DFT results

(110) silicon with a SiO₂ overlayer, Si dangling bond (backed by three Si, a centre of the Pb family) near the interface, 0.7 Å into the Si from interface 2, total charge 0, reaction: Si• + H2O → Si-OH + H; r2SCAN + harmonic transition-state theory (remark: one path at one site in one model; the bonds that change differ from those named; the released atom ends up bonded, not free; the products have a lower arrangement; only H's modes are counted; no tunnelling; not checked against measurements); deuterium kinetic isotope effect (kH/kD) for the backward reaction at 125 °C 2.1; deuterium kinetic isotope effect (kH/kD) for the backward reaction at 400 °C 1.7
regular O atom near the interface of amorphous Al2O3 on β-Ga2O3(-201), 5.0 Å into the amorphous Al2O3 from interface 1, total charge +1, reaction: O-H → H on another O, sought towards the channel's middle; r2SCAN + harmonic transition-state theory (remark: one path at one site in one model; the products have a lower arrangement; only H's modes are counted; no tunnelling; not checked against measurements); deuterium kinetic isotope effect (kH/kD) for the backward reaction at 125 °C 3.9; deuterium kinetic isotope effect (kH/kD) for the backward reaction at 400 °C 2.4
Ge dangling bond with two Ge and one O back bonds near the Ge(001)/SiO₂ interface, 0.6 Å into the Ge from interface 1, total charge 0, reaction: Ge• + H2O → Ge-OH + H; r2SCAN + harmonic transition-state theory (remark: one path at one site in one model; the bonds that change differ from those named; the released atom ends up bonded, not free; only H's modes are counted; no tunnelling; not checked against measurements); deuterium kinetic isotope effect (kH/kD) for the backward reaction at 125 °C 2.3; deuterium kinetic isotope effect (kH/kD) for the backward reaction at 400 °C 1.7
near-interface Ge dangling bond with three Ge back-bonds at GeO₂/Ge(001), 1.5 Å into the Ge from interface 2, total charge 0, reaction: Ge-H → bare Ge + H in a nearby bond; r2SCAN + harmonic transition-state theory (remark: one path at one site in one model; may include a change elsewhere in the stack; more than one step, with one saddle converged; the products have a lower arrangement; only H's modes are counted, with one too many at the saddle; no tunnelling; not checked against measurements); deuterium kinetic isotope effect (kH/kD) for the backward reaction at 125 °C 0.9; deuterium kinetic isotope effect (kH/kD) for the backward reaction at 400 °C 0.9
dangling bond on an N atom bonded to two Si, near the Si₂N₂O–Si(001) interface, 4.6 Å into the amorphous Si2N2O from interface 1, total charge 0, reaction: N• + H2 → N-H + H; r2SCAN + harmonic transition-state theory (remark: one path at one site in one model; only H's modes are counted; no tunnelling; not checked against measurements); deuterium kinetic isotope effect (kH/kD) for the backward reaction at 125 °C 2.3; deuterium kinetic isotope effect (kH/kD) for the backward reaction at 400 °C 1.8
an O vacancy near the interface of amorphous HfO2 on amorphous In3GaZn2O8, 1.2 Å into the amorphous HfO2 from interface 2, total charge +2, reaction: H in the O vacancy + H on a nearby anion → the vacancy + H2; r2SCAN + harmonic transition-state theory (remark: one path at one site in one model; an end point may not be fully relaxed; may include a change elsewhere in the stack; only H's modes are counted; no tunnelling; not checked against measurements); deuterium kinetic isotope effect (kH/kD) for the backward reaction at 125 °C 1.9; deuterium kinetic isotope effect (kH/kD) for the backward reaction at 400 °C 1.8
O vacancy near the interfaces of HfO₂ over SiO₂ on Si(001), 2.6 Å into the amorphous SiO2 from interface 1, the upper (001) face of Si against SiO2, total charge 0, reaction: among the atoms of Si-Si + HF, a step that breaks F-H and forms Hf-O, O-Hf, Si-H and Si-F; r2SCAN + harmonic transition-state theory (remark: one path at one site in one model; a more direct path may be much lower; only H's modes are counted; no tunnelling; not checked against measurements); deuterium kinetic isotope effect (kH/kD) for the backward reaction at 125 °C 3.0; deuterium kinetic isotope effect (kH/kD) for the backward reaction at 400 °C 2.0
a Ge dangling bond (backed by two Si and one Ge) near the interface of SiO2 on relaxed Si0.5Ge0.5(001), 0.9 Å into the Si0.5Ge0.5 from interface 1, total charge 0, reaction: Ge• + HF → Ge-F + H; r2SCAN + harmonic transition-state theory (remark: one path at one site in one model; the released atom ends up bonded, not free; the products have a lower arrangement; only H's modes are counted; no tunnelling; not checked against measurements); deuterium kinetic isotope effect (kH/kD) for the backward reaction at 125 °C 2.5; deuterium kinetic isotope effect (kH/kD) for the backward reaction at 400 °C 1.8
near-interface oxygen vacancy in a-Al₂O₃/a-InGa₃Zn₂O₈, 2.0 Å into the amorphous Al2O3 from interface 1, total charge +1, reaction: H in the O vacancy → the vacancy + H on a nearby anion; r2SCAN + harmonic transition-state theory (remark: one path at one site in one model; the products have a lower arrangement; only H's modes are counted; no tunnelling; not checked against measurements); deuterium kinetic isotope effect (kH/kD) for the backward reaction at 125 °C 3.8; deuterium kinetic isotope effect (kH/kD) for the backward reaction at 400 °C 2.2
a Si dangling bond (backed by two N and one O) near the interface of Si4O5N2 on Si(001), 4.1 Å into the amorphous Si4O5N2 from interface 1, total charge 0, reaction: Si-H + HF → Si-F + H2; r2SCAN + harmonic transition-state theory (remark: one path at one site in one model; an end point may not be fully relaxed; more than one step, with one saddle converged; the products have a lower arrangement; only H's modes are counted; no tunnelling; not checked against measurements); deuterium kinetic isotope effect (kH/kD) for the backward reaction at 125 °C 1.4; deuterium kinetic isotope effect (kH/kD) for the backward reaction at 400 °C 1.7
a regular O atom near the interface of amorphous Al2O3 on amorphous In3GaZn2O8, 2.3 Å into the amorphous In3GaZn2O8 from interface 1, total charge +1, reaction: O-H → H on another O, sought towards the channel's middle; r2SCAN + harmonic transition-state theory (remark: one path at one site in one model; only H's modes are counted, with one too many at the saddle; no tunnelling; not checked against measurements); deuterium kinetic isotope effect (kH/kD) for the backward reaction at 125 °C 1.6; deuterium kinetic isotope effect (kH/kD) for the backward reaction at 400 °C 1.4
an As dangling bond (backed by three Ga) near the interface of HfO2 on GaAs(110), 1.3 Å into the GaAs from interface 1, the upper (110) face of GaAs against HfO2, total charge 0, reaction: As• + H2 → As-H + H; r2SCAN + harmonic transition-state theory (remark: one path at one site in one model; the released atom ends up bonded, not free; an end point may not be fully relaxed; only H's modes are counted; no tunnelling; not checked against measurements); deuterium kinetic isotope effect (kH/kD) for the backward reaction at 125 °C 1.5; deuterium kinetic isotope effect (kH/kD) for the backward reaction at 400 °C 1.4
threefold-coordinated C atom (Si_3≡C•) near the interface of SiO₂ on polar 4H-SiC faces, 0.8 Å into the 4H-SiC from interface 2, the C face, (000-1), of 4H-SiC against SiO2, total charge 0, reaction: C-F + H2O → C-OH + HF; r2SCAN + harmonic transition-state theory (remark: one path at one site in one model; an end point may not be fully relaxed; only H's modes are counted, with one too many at the saddle; no tunnelling; not checked against measurements); deuterium kinetic isotope effect (kH/kD) for the backward reaction at 125 °C 0.9; deuterium kinetic isotope effect (kH/kD) for the backward reaction at 400 °C 1.0
As_2O≡Ga• centre near the interface of Al₂O₃ on cation-terminated In₀.₅Ga₀.₅As(001), 0.5 Å into the In0.5Ga0.5As from interface 2, the lower cation-terminated (001) face of In0.5Ga0.5As against Al2O3, total charge 0, reaction: Ga• + H2O → Ga-OH + H; r2SCAN + harmonic transition-state theory (remark: one path at one site in one model; the released atom ends up bonded, not free; the products have a lower arrangement; only H's modes are counted; no tunnelling; not checked against measurements); deuterium kinetic isotope effect (kH/kD) for the backward reaction at 125 °C 1.8; deuterium kinetic isotope effect (kH/kD) for the backward reaction at 400 °C 1.6
V_O near the a-SiO₂/a-InGaZnO₄ interface, model 2, 5.3 Å into the amorphous SiO2 from interface 2, total charge +1, reaction: among the atoms of Si-H-Si, a step that breaks O-Si and Si-H and forms Si-Si and O-H; r2SCAN + harmonic transition-state theory (remark: one path at one site in one model; a more direct path may be much lower; an end point may not be fully relaxed; may include a change elsewhere in the stack; more than one step, with one saddle converged; the products have a lower arrangement; only H's modes are counted; no tunnelling; not checked against measurements); deuterium kinetic isotope effect (kH/kD) for the backward reaction at 125 °C 3.7; deuterium kinetic isotope effect (kH/kD) for the backward reaction at 400 °C 2.4
Ge-centred dangling bond with Si₂Ge back-bonds near the SiO₂/Si₀.₂₅Ge₀.₇₅(001) interface with Si₀.₂₅Ge₀.₇₅ at its own relaxed lattice constant, 0.9 Å into the Si0.25Ge0.75 from interface 1, total charge +1, reaction: Ge-H + H on an anion → bare Ge + H2; r2SCAN + harmonic transition-state theory (remark: one path at one site in one model; only H's modes are counted; no tunnelling; the same calculation in HSE06 missed its lab check); deuterium kinetic isotope effect (kH/kD) for the backward reaction at 125 °C 2.0; deuterium kinetic isotope effect (kH/kD) for the backward reaction at 400 °C 2.0
an O vacancy near the interface of Al2O3 on GaN(0001), 2.7 Å into the amorphous Al2O3 from interface 1, the Ga face, (0001), of GaN against Al2O3, total charge 0, reaction: the O vacancy + H2 → 2 H on its cations; r2SCAN + harmonic transition-state theory (remark: one path at one site in one model; only H's modes are counted, with one too many at the saddle; no tunnelling; not checked against measurements); deuterium kinetic isotope effect (kH/kD) for the backward reaction at 125 °C 1.6; deuterium kinetic isotope effect (kH/kD) for the backward reaction at 400 °C 1.2
an O vacancy near the interface of amorphous HfO2 on amorphous In2O3, 0.6 Å into the amorphous In2O3 from interface 1, total charge +1, reaction: H in the O vacancy → the vacancy + H on a nearby anion; r2SCAN + harmonic transition-state theory (remark: one path at one site in one model; the products have a lower arrangement; only H's modes are counted; no tunnelling; not checked against measurements); deuterium kinetic isotope effect (kH/kD) for the backward reaction at 125 °C 5.5; deuterium kinetic isotope effect (kH/kD) for the backward reaction at 400 °C 2.9
O vacancy in the near-interface region of amorphous Al₂O₃ on (001)-oriented bixbyite In₂O₃, 7.3 Å into the bixbyite In2O3 from interface 1, total charge 0, reaction: the O vacancy + H2 → 2 H on its cations; r2SCAN + harmonic transition-state theory (remark: one path at one site in one model; an end point may not be fully relaxed; may include a change elsewhere in the stack; only H's modes are counted; no tunnelling; not checked against measurements); deuterium kinetic isotope effect (kH/kD) for the backward reaction at 125 °C 2.2; deuterium kinetic isotope effect (kH/kD) for the backward reaction at 400 °C 1.7
Si dangling bond (backed by one Ge, one O and one Si) near the interface of HfO₂/SiO₂ on Si₀.₅Ge₀.₅(001) strained to Si, 0.7 Å into the Si0.5Ge0.5 from interface 1, the upper (001) face of Si0.5Ge0.5 against SiO2, total charge 0, reaction: Si• + H2O → Si-OH + H; r2SCAN + harmonic transition-state theory (remark: one path at one site in one model; the released atom ends up bonded, not free; the products have a lower arrangement; only H's modes are counted, with one too many at the saddle; no tunnelling; not checked against measurements); deuterium kinetic isotope effect (kH/kD) for the backward reaction at 125 °C 0.3; deuterium kinetic isotope effect (kH/kD) for the backward reaction at 400 °C 0.6
O vacancy near the interface of SiO₂ on the polar faces of Al₀.₂₅Ga₀.₇₅N, 1.0 Å into the amorphous SiO2 from interface 1, the metal face, (0001), of Al0.25Ga0.75N against SiO2, total charge 0, reaction: the O vacancy + H2 → 2 H on its cations; r2SCAN + harmonic transition-state theory (remark: one path at one site in one model; only H's modes are counted; no tunnelling; not checked against measurements); deuterium kinetic isotope effect (kH/kD) for the backward reaction at 125 °C 2.1; deuterium kinetic isotope effect (kH/kD) for the backward reaction at 400 °C 1.7
near-interface oxygen vacancy in a-HfO₂/a-InGa₃Zn₂O₈, 5.5 Å into the amorphous HfO2 from interface 2, total charge 0, reaction: the O vacancy + H2 → 2 H on its cations; r2SCAN + harmonic transition-state theory (remark: one path at one site in one model; the H2 is bound to the site; may include a change elsewhere in the stack; more than one step, with one saddle converged; a lower spin state wasn't relaxed; only H's modes are counted; no tunnelling; not checked against measurements); deuterium kinetic isotope effect (kH/kD) for the backward reaction at 125 °C 2.4; deuterium kinetic isotope effect (kH/kD) for the backward reaction at 400 °C 1.8
regular O atom near the a-Al₂O₃/a-InGaZn₄O₇ interface, 0.7 Å into the amorphous Al2O3 from interface 1, total charge +1, reaction: O-H → H on another O, sought towards the channel's middle; r2SCAN + harmonic transition-state theory (remark: one path at one site in one model; only H's modes are counted; no tunnelling; not checked against measurements); deuterium kinetic isotope effect (kH/kD) for the backward reaction at 125 °C 3.4; deuterium kinetic isotope effect (kH/kD) for the backward reaction at 400 °C 2.2
N vacancy near the interface of Si₃N₄ on the polar faces of GaN, 3.9 Å into the GaN from interface 1, the Ga face, (0001), of GaN against Si3N4, total charge +1, reaction: the N vacancy + H2 → 2 H on its cations; r2SCAN + harmonic transition-state theory (remark: one path at one site in one model; only H's modes are counted; no tunnelling; not checked against measurements); deuterium kinetic isotope effect (kH/kD) for the backward reaction at 125 °C 1.4; deuterium kinetic isotope effect (kH/kD) for the backward reaction at 400 °C 1.4